Simulation summary

r²SCANh gives Li2MnH4 (space group Cmmm) a magnetic moment of 0.00 Bohr magnetons per atom. DFT-r2SCAN predicts that Co9Ge4B2 (space group I-42m, tetragonal) has a magnetic moment of 0.46 Bohr magnetons per atom. DFT-r2SCAN gives MnZnGe (space group F-43m, cubic) a magnetic moment of 1.18 Bohr magnetons per atom. r²SCAN+U gives Zn3Ni2Mn4O12 (space group C2/c, monoclinic) a magnetic moment of 0.48 Bohr magnetons per atom.